Formula  Space group  Case  Functional  Density of states within about 0.2 eV of the Fermi level [states/eV per atom]
tetragonal CN2NbTi2  #107  (110) face, slab thickness = 4.3 Å  PBEsol  0.413
MnMoV2  -  thin (110)-oriented layer, film thickness ~8 Å  HSEsol  0.702